Within DFT-PBEsol, trigonal ordered W₀.₅Mo₀.₅Al₅ (P312, no. 149) is found to have a density of states within about 0.4 eV of the Fermi level of 0.190 states/eV per atom, a shear modulus (Hill average) of 101.8 GPa, a Young's modulus (Hill average) of 242.3 GPa, an elastic constant C11 of 250.0 GPa, an elastic constant C12 of 67.42 GPa and an elastic constant C13 of 61.86 GPa.

Ag substituting for Cu in L10 AuCu (P4/mmm) (1 in 16) was studied in DFT-PBE, where its density of states within about 0.4 eV of the Fermi level equals 0.303 states/eV per atom.

LaCu2Ni3 (P6/mmm) was studied in DFT-PBEsol, where its density of states within about 0.4 eV of the Fermi level equals 0.648 states/eV per atom and its energy of mixing from LaNi5 and LaCu5 in the P6/mmm structure equals -30.26 meV/atom.

fluorite-type CoSi2 (Fm-3m) was studied in optB88-vdW, where its density of states within about 0.4 eV of the Fermi level equals 0.349 states/eV per atom.

Within DFT-r2SCAN, an Ag-for-Ni substitution (AgNi) in MnP-type nickel monosilicide (1 out of 16) is found to have a density of states within about 0.4 eV of the Fermi level of 0.279 states/eV per atom.

Within BLYP, a Ti-for-Zr substitution (Ti_Zr) in tetragonal V₂Zr (I4₁/amd, no. 141) (doped at 1 in 8, biaxially strained by -1.2% in the (001) plane) is found to have a density of states within about 0.4 eV of the Fermi level of 1.671 states/eV per atom.

A Hf-for-Zr substitution (HfZr) in trigonal Ti₂ZrN₃ (P3̄m1, no. 164) (1 out of 4) was studied in revPBE, where its density of states within about 0.4 eV of the Fermi level equals 0.375 states/eV per atom.

Within DFT-PBE, a Sb-for-Sn substitution (SbSn) (5-fold site) in tetragonal Sn₂Cu₂La (P4/nmm, no. 129) (12.5% Sb substitution) is found to have a density of states within about 0.4 eV of the Fermi level of 0.341 states/eV per atom.

Within DFT-PBE, an Au-for-Pd substitution (AuPd) in orthorhombic PdPtSi₂ (Pmn2₁, no. 31) (1 out of 8) is found to have a density of states within about 0.4 eV of the Fermi level of 0.295 states/eV per atom.

A neutral Mg monovacancy (VMg) (next to 4 Ga, 4 K and 6 Mg) in rhombohedral Ga₃Mg₃K₂ (R3m, no. 160) (32-atom host supercell) was studied in DFT-PBEsol, where its density of states within about 0.4 eV of the Fermi level equals 0.371 states/eV per atom.

Within DFT-PBEsol, an As-for-Si substitution (AsSi) (site 1 of 4) in monoclinic TaTiSi₄ (C2, no. 5) (1 out of 20) is found to have a density of states within about 0.4 eV of the Fermi level of 0.453 states/eV per atom.

Within PW91, rhombohedral IrSr₃LiO₆ (R3̄c, no. 167) is found to have a density of states within about 0.4 eV of the Fermi level of 0.413 states/eV per atom, a spin polarisation near the Fermi level of -45.07 % and a largest spin moment on one atom of 1.062 μB.

Within AM05, hcp zinc (P6₃/mmc, no. 194) is found to have a density of states within about 0.4 eV of the Fermi level of 0.211 states/eV per atom.

NiAs-type nickel(II) selenide was studied in DFT (LDA), where its density of states within about 0.4 eV of the Fermi level equals 0.648 states/eV per atom.

rhombohedral Ti₂CN (R3̄m, no. 166) was studied in DFT (LDA), where its density of states within about 0.4 eV of the Fermi level equals 0.319 states/eV per atom.

Within BLYP, a neutral Zr-on-Nb antisite in ZrTiNbN3 (Imm2) (30-atom cell) is found to have a density of states within about 0.4 eV of the Fermi level of 0.395 states/eV per atom.

Within revPBE, cubic ordered Ba₀.₅Sr₀.₅ (Pm3̄m, no. 221) is found to have a density of states within about 0.4 eV of the Fermi level of 1.130 states/eV per atom.

TiMoAl4 (Amm2) was studied in DFT-r2SCAN, where its density of states within about 0.4 eV of the Fermi level equals 0.570 states/eV per atom.

β-strontium disilicide was studied in DFT-PBEsol, where its density of states within about 0.4 eV of the Fermi level equals 0.291 states/eV per atom.

Within r2SCAN+D3(BJ), an As-for-S substitution (AsS) (site 2 of 3) in trigonal ordered SnS₁.₅Te₀.₅ (P3m1, no. 156) (1 out of 12) is found to have a density of states within about 0.4 eV of the Fermi level of 0.275 states/eV per atom.

Within DFT-PBEsol, neutral interstitial H (Hᵢ) in bcc niobium metal (32-atom host supercell) (remark: doubtful) is found to have a density of states within about 0.4 eV of the Fermi level of 1.288 states/eV per atom.

Within SCAN, Si3C (R-3m) is found to have a density of states within about 0.4 eV of the Fermi level of 0.136 states/eV per atom.

Within DFT-PBEsol, a Si-for-Al substitution (SiAl) in cubic Al₃Rh (Pm3̄m, no. 221) (1 out of 24) is found to have a density of states within about 0.4 eV of the Fermi level of 0.328 states/eV per atom.

VMoC (I-4m2) was studied in DFT-PBE, where its density of states within about 0.4 eV of the Fermi level equals 0.733 states/eV per atom.

Within PBEsol+SOC, a N-for-B substitution (NB) (site 3 of 3) in hP12-tungsten diboride (12.5% N substitution) is found to have a density of states within about 0.4 eV of the Fermi level of 0.310 states/eV per atom.

CuPt-type GaAs₀.₅Sb₀.₅ was studied in DFT-PBE (remark: doubtful), where its density of states within about 0.4 eV of the Fermi level equals 0.051 states/eV per atom.

Within DFT-PBEsol, TiNiAl4 (Amm2) is found to have a density of states within about 0.4 eV of the Fermi level of 0.499 states/eV per atom.

Within DFT-r2SCAN, a Sn-for-In substitution (SnIn) (next to 4 Sb) in trigonal In₃PSb₂ (P3m1, no. 156) (1 out of 12) is found to have a density of states within about 0.4 eV of the Fermi level of 0.120 states/eV per atom.

Within DFT-PBE, C substituting for N (site 2 of 4) in HfTi2N3 (P2/m) (16.7% C) is found to have a density of states within about 0.4 eV of the Fermi level of 0.396 states/eV per atom.

A P-for-N substitution (PN) (next to 2 Hf and 4 Zr) in orthorhombic ordered Hf₀.₂₅Zr₀.₇₅N (Cmmm, no. 65) (25% P substitution) was studied in DFT-PBEsol, where its density of states within about 0.4 eV of the Fermi level equals 0.318 states/eV per atom.

A neutral Sn monovacancy (VSn) in tetragonal stannous oxide (32-atom host supercell) was studied in DFT (LDA), where its density of states within about 0.4 eV of the Fermi level equals 0.126 states/eV per atom.

Within DFT (LDA), a Mo-for-Fe substitution (MoFe) in tetragonal Co₂FeAl (P4/mmm, no. 123) (25% Mo substitution) is found to have a density of states within about 0.4 eV of the Fermi level of 0.852 states/eV per atom, a spin polarisation near the Fermi level of -20.78 %, a net spin moment of the cell of 15.24 μB and a largest spin moment on one atom of 2.576 μB.